First-principles data

## gaseous Mo(NH3)⁻, sextet, anion of: amminemolybdenum
ωB97M-V//ωB97X-D3(BJ) results
remark: the ion is at best metastable
electronic energy of the octet relative to the sextet: 0.41 eV